r²SCAN gives neutral V(Co) (next to 6 Co and 8 Ga) in intermetallic RhCo4Ga5 [P4/mmm, no. 123] (40-atom cell, chemical potentials of the pure elements) a ΔE_f of 0.17 eV.